First-principles data

crystal & functional & remark & point-defect segregation energy from bulk NiSi$_2$ (negative if exothermic) [eV] \\
\hline
diffusion of the pair of substitutional Al and a vacancy on Si sites along the Σ3 (111)[1-10] symmetric tilt grain boundary in fluorite NiSi2 & DFT-PBEsol & not checked against measurements & 1.19 \\